First-principles data

Compound	Case	Functional	Remark	Transition level above valence band of monoclinic HfO2 (+2/0) [eV]
O vacancy with 2 added F atoms near the monoclinic HfO2(001)/amorphous SiO2 interface	0.7 Å into the monoclinic HfO2 from interface 1	HISS	one site in one model; includes a wider rearrangement of the stack; involves a charge at which the stack's own anions bond to each other; the same calculation in HSE06 missed its lab check	1.72